formula, case, method, remark, result
"Al(111) surface carrying 29.0 adsorbed hydrogen atoms per nm², with no termination before adsorption", "reaction 1/2 H2(g) → H(surface), 0.83 nm² cell", rev-vdW-DF2//r2SCAN+rVV10, "r2SCAN+rVV10 missed its lab check; a rebuilt layer, which a real surface needn't reach", average ΔE of reaction over the coverage range from zero to the present coverage 0.05 eV; average ΔE of reaction over the coverage range from 21.8 per nm² to the present coverage 0.03 eV
"reconstructed, initially bare β-Ga₂O₃(010) surface with 15.3 HF/nm² adsorbed", "reaction HF(g) → HF(surface, split or whole), 1.37 nm² cell", rev-vdW-DF2//r2SCAN+rVV10, "not checked against measurements; a rebuilt layer, which a real surface needn't reach", average ΔE of reaction over the coverage range from zero to the present coverage -1.23 eV; average ΔE of reaction over the coverage range from 10.2 per nm² to the present coverage -0.74 eV
"rearranged form of hydroxylated hexagonal La2O3(0001), with OH, after adsorbing 3.3 HCl per nm²", "reaction HCl(g) → HCl(surface, split or whole), 1.20 nm² cell", HSE06//r2SCAN+rVV10, "not checked against measurements; a rebuilt layer, which a real surface needn't reach", average ΔE of reaction over the coverage range from zero to the present coverage -1.95 eV; average ΔE of reaction over the coverage range from 1.7 per nm² to the present coverage -1.79 eV
"initially bare monoclinic HfO2(-111), after replacing 5.3 O per nm² by 2 Br each", "reaction O(surface) + 2 HBr(g) → 2 Br(surface) + H2O(g), 1.31 nm² cell", (RPA+rSE)@PBEsol//r2SCAN+rVV10, "not checked against measurements; a rebuilt layer, which a real surface needn't reach; rSE may overbind here", average ΔE of reaction over the coverage range from zero to the present coverage -0.84 eV
"Cu(100) surface carrying 1.0 adsorbed nitrogen atoms per nm², with no termination before adsorption", "reaction N(g) → N(surface), 1.01 nm² cell", rev-vdW-DF2//r2SCAN+rVV10, r2SCAN+rVV10 missed its lab check, average ΔE of reaction over the coverage range from zero to the present coverage -4.67 eV
initially bare (101̄0) surface of AlN after replacing 3.2 N per nm² with 3 Br each, "reaction N(surface) + 3/2 Br2(g) → 3 Br(surface) + 1/2 N2(g), 0.93 nm² cell", RPBE//r2SCAN+rVV10, "not checked against measurements; a rebuilt layer, which a real surface needn't reach", average ΔE of reaction over the coverage range from zero to the present coverage -3.24 eV
"initially bare rutile SnO2(110), after replacing 4.7 O per nm² by 2 Cl each", "reaction O(surface) + Cl2(g) → 2 Cl(surface) + 1/2 O2(g), 1.29 nm² cell", r2SCAN+rVV10, not checked against measurements; sensitive to the slab's thickness, average ΔE of reaction over the coverage range from zero to the present coverage -1.21 eV
"Si0.5Ge0.5(100)-(2×1), with one H on each dimer atom, after adsorbing 0.8 HCl per nm²", "reaction HCl(g) → HCl(surface, split or whole), 1.23 nm² cell", r2SCAN+rVV10, "this method missed its lab check on metals; a rebuilt layer, which a real surface needn't reach; one random arrangement of the alloy", average ΔE of reaction over the coverage range from zero to the present coverage -0.99 eV
"initially bare β-Si3N4(10-10), after replacing 4.5 N per nm² by 3 Cl each", "reaction N(surface) + 3 HCl(g) → 3 Cl(surface) + NH3(g), 1.32 nm² cell", r2SCAN+rVV10, "not checked against measurements; a rebuilt layer, which a real surface needn't reach", average ΔE of reaction over the coverage range from zero to the present coverage -4.10 eV; average ΔE of reaction over the coverage range from 3.0 per nm² to the present coverage -4.33 eV
"Br-adsorbed NiSi(010) (3.5 atoms/nm² on the bare surface, Pnma setting with b shortest)", "reaction 1/2 Br2(g) → Br(surface), 1.13 nm² cell", RPBE//r2SCAN+rVV10, "not checked against measurements; a rebuilt layer, which a real surface needn't reach; the starting surface has a lower form", average ΔE of reaction over the coverage range from zero to the present coverage -1.52 eV; average ΔE of reaction over the coverage range from 0.9 per nm² to the present coverage -1.47 eV
"Ge(100)-p(2×2) + 1.6 Br/nm², adsorbed on the bare buckled-dimer surface", "reaction Br(g) → Br(surface), 1.28 nm² cell", r2SCAN+rVV10, this method missed its lab check on metals, average ΔE of reaction over the coverage range from zero to the present coverage -3.19 eV
NiAl(110) + 17.3 F/nm² (adsorbed on the bare surface), "reaction HF(g) → F(surface) + 1/2 H2(g), 0.92 nm² cell", rev-vdW-DF2//r2SCAN+rVV10, "r2SCAN+rVV10 missed its lab check; a rebuilt layer, which a real surface needn't reach", average ΔE of reaction over the coverage range from zero to the present coverage -1.53 eV
"Ru(0001) surface carrying 11.9 adsorbed fluorine atoms per nm², with no termination before adsorption", "reaction 1/2 F2(g) → F(surface), 0.76 nm² cell", r2SCAN+rVV10, this method missed its lab check, average ΔE of reaction over the coverage range from zero to the present coverage -3.17 eV; average ΔE of reaction over the coverage range from 7.9 per nm² to the present coverage -2.96 eV
"initially bare bixbyite In2O3(111), after adsorbing 10.1 HBr per nm²", "reaction HBr(g) → HBr(surface, split or whole), 1.78 nm² cell", RPBE//r2SCAN+rVV10, "not checked against measurements; a rebuilt layer, which a real surface needn't reach", average ΔE of reaction over the coverage range from zero to the present coverage -0.89 eV; average ΔE of reaction over the coverage range from 6.8 per nm² to the present coverage -0.32 eV
"α-quartz SiO₂(0001) after exchange of 0.7 O/nm² for F at a F:O ratio of 2:1, starting from the bare siloxane termination", "reaction O(surface) + 2 HF(g) → 2 F(surface) + H2O(g), 1.44 nm² cell", HSE06//r2SCAN+rVV10, not checked against measurements, average ΔE of reaction over the coverage range from zero to the present coverage -1.73 eV
initially bare (100) surface of MgO after replacing 0.7 O per nm² with 2 Cl each, "reaction O(surface) + Cl2(g) → 2 Cl(surface) + 1/2 O2(g), 1.41 nm² cell", HSE06//r2SCAN+rVV10, not checked against measurements, average ΔE of reaction over the coverage range from zero to the present coverage -0.11 eV
RuAl(110) + 23.9 H/nm² (adsorbed on the bare surface), "reaction H(g) → H(surface), 1.00 nm² cell", r2SCAN+rVV10, this method missed its lab check; r2SCAN+rVV10's magnetism here may be an artefact, average ΔE of reaction over the coverage range from zero to the present coverage -2.86 eV
"initially bare Mo(100), after adsorbing 1.3 N per nm²", "reaction 1/2 N2(g) → N(surface), 0.79 nm² cell", RPBE//r2SCAN+rVV10, r2SCAN+rVV10 missed its lab check; r2SCAN+rVV10's magnetism here may be an artefact, average ΔE of reaction over the coverage range from zero to the present coverage -1.91 eV
previously adsorbate-free (110) face of rutile-structure TiO₂ in which 2 chlorine atoms take the place of each of 0.9 oxygen atoms per nm², "reaction O(surface) + Cl2(g) → 2 Cl(surface) + 1/2 O2(g), 1.15 nm² cell", rev-vdW-DF2//r2SCAN+rVV10, "not checked against measurements; a rebuilt layer, which a real surface needn't reach; sensitive to the slab's thickness", average ΔE of reaction over the coverage range from zero to the present coverage -0.47 eV
"Rh(100) surface carrying 0.9 adsorbed oxygen atoms per nm², with no termination before adsorption", "reaction H2O(g) → O(surface) + H2(g), 1.15 nm² cell", RPBE//r2SCAN+rVV10, r2SCAN+rVV10 missed its lab check, average ΔE of reaction over the coverage range from zero to the present coverage 0.67 eV
"Pt(111) surface carrying 3.7 adsorbed bromine atoms per nm², with no termination before adsorption", "reaction HBr(g) → Br(surface) + 1/2 H2(g), 0.80 nm² cell", r2SCAN+rVV10, this method missed its lab check; r2SCAN+rVV10's magnetism here may be an artefact, average ΔE of reaction over the coverage range from zero to the present coverage -1.16 eV
Cl-substituted monolayer MoS₂ with 8.6 S atoms per nm² replaced, "reaction S(surface) + HCl(g) + 1/2 H2(g) → Cl(surface) + H2S(g), 1.40 nm² cell", rev-vdW-DF2//r2SCAN+rVV10, "not checked against measurements; a rebuilt layer, which a real surface needn't reach", average ΔE of reaction over the coverage range from zero to the present coverage 1.30 eV; average ΔE of reaction over the coverage range from 5.7 per nm² to the present coverage 0.68 eV
"Si(100) 2×1 with both atoms of every dimer bearing one H, after 0.8 HCl per nm² have adsorbed", "reaction HCl(g) → HCl(surface, split or whole), 1.18 nm² cell", rev-vdW-DF2//r2SCAN+rVV10, "r2SCAN+rVV10 missed its lab check on metals; a rebuilt layer, which a real surface needn't reach", average ΔE of reaction over the coverage range from zero to the present coverage -1.02 eV
hydroxylated m-ZrO₂(1̄11) (4.5 bridging OH nm⁻²) after exchange of 3.0 OH nm⁻² for Cl, "reaction OH(surface) + 1/2 Cl2(g) → Cl(surface) + 1/2 O2(g) + 1/2 H2(g), 1.33 nm² cell", HSE06//r2SCAN+rVV10, not checked against measurements, average ΔE of reaction over the coverage range from zero to the present coverage 1.15 eV